[one-shot HSE06 on r2SCAN+rVV10 orbitals and geometries] unsupported (001) nanosheet comprising 6 cationic layers of orthorhombic Pca21-Hf0.5Zr0.5O2, polar axis ∥ c, Hf–Zr alternating planes, 1×2 cell, 2(OH⁻ on +P face + H⁺ on −P face), 2 Ga on Hf and 1 V_O per 53 Å² cell, dopants at the −P surface, in its outermost cation layer (remark: not checked against measurements; includes a lasting rearrangement of the host): E_sol(Ga) per Ga, β-Ga2O3 absorbed, monoclinic HfO2 expelled = -0.075 eV per Ga